DFT results

With transition-state theory on rev-vdW-DF2//r2SCAN+rVV10, we obtain for the reaction C2H5O* + H2 → EtOH + H* at a full inhibitor layer of ethanol (bound by EtOH → C2H5O* + ½ H2; 4.7 per nm²) on bare Cu(111) (1.48 nm² cell, gas at 10 Pa) (remark: r2SCAN+rVV10 missed its lab check on layers' densities and losses) an Arrhenius activation energy of the reaction from the adsorbed state at 250 °C of 0.44 eV, a log10[k(250 °C)/s⁻¹] for the adsorbed precursor state reacting of 5.4, a log kb (base 10, backward reaction, s⁻¹) at 250 °C of 5.4, a −kB d ln k_des/d(1/T) of the gaseous product at 250 °C of 0.36 eV, a log10(k_des/s⁻¹) of the gaseous product at 250 °C of 13.0 and a log10 of the reactive sticking coefficient at 250 °C of -7.0.

Calculations on the reaction [TaO(OH)4(H2O)]⁻ + HF ⇌ [TaF(OH)5]⁻ + H2O in aqueous solution with ωB97M-V/SMD//B3LYP-D4 with 12 explicit outer waters plus a DLPNO-CCSD(T) correction found without them (remark: not checked against measurements, and ωB97M-V/SMD's mean absolute error on binding constants is 1.8 log units) yield a decimal logarithm of the equilibrium constant K at 25 °C of 3.2.

Calculations on a Cl atom (bonded to Mo, and to 2 Mo of the surface) of intact adsorbed MoO2Cl2 on bare Mo(110) (coverage 0.89 per nm²) with RPBE ΔSCF on r2SCAN+rVV10 geometries (remark: its lab check passed, but had no case like this; partly dissociated, with a bond stretched by over 18%; at best metastable, as a reacted form is lower) yield a BE(Cl 2p3/2) relative to the Fermi edge with single-line experimental calibration of 198.93 eV.

With DFT-r2SCAN, we obtain for wurtzite Zn0.67Mg0.33O with Li on 8.33% of the cation sites and compensating vacancies on 4.17% of the O sites (zero stress, one Zn28Mg16Li4O46 special quasirandom structure (SQS), single-domain) (remark: not checked against measurements) a piezoelectric coefficient e33 of 1.39 C/m², a piezoelectric coefficient e31 of -0.54 C/m², a piezoelectric coefficient e15 of -0.42 C/m² and a piezoelectric modulus e31,f of a laterally clamped film of -1.29 C/m².

Calculations on the reaction HfCl4 → HfCl3* + Cl* (with further changes of bonds) on bare NiSi(010) surface, indexed in Pnma with b as the shortest axis (1.13 nm² supercell, gas pressure 10 Pa) with transition-state theory on rev-vdW-DF2//r2SCAN+rVV10 (remark: this method missed its lab check on sticking probabilities; includes a rearrangement of the surface; the slab has a lower form) yield an Arrhenius activation energy of the reaction from the adsorbed state at 250 °C of 0.38 eV, a log10[k(250 °C)/s⁻¹] for the adsorbed precursor state reacting of 9.6 and a log10(r_fwd / s⁻¹) per site at 250 °C, reverse reaction neglected of 4.1.

Calculations on the gas-phase dissociative electron attachment e⁻ + SiF2(NEt2) → SiF2 + NEt2⁻ with r2SCAN-D4//ωB97X-D3(BJ) (remark: not checked against measurements) yield a thermochemical threshold at 0 K of 1.52 eV.

With RPBE//r2SCAN+rVV10, we obtain for the reaction AlCl3* + pyridine(g) → AlCl3(py)* (py = pyridine) at a top Al atom (originally bonded to 3 O) on bare amorphous Al2O3 (1.11 nm² cell) (remark: not checked against measurements; a state may be metastable; one patch of a glass that a learned potential made) a reaction energy of ligand uptake of -0.42 eV.

With r2SCAN + harmonic transition-state theory, we obtain for O vacancy in the vicinity of the a-InGaZn4O7/a-Al2O3 interface (2.1 Å into the amorphous Al2O3 from interface 2, total charge +2, reaction: H in the O vacancy + H on a nearby anion → the vacancy + H2) (remark: one path at one site in one model; the products have a lower arrangement; only H's modes are counted; no tunnelling; not checked against measurements) a reverse-rate isotope ratio, H over D, at T = 125 °C of 2.1 and a reverse-rate isotope ratio, H over D, at T = 400 °C of 2.0.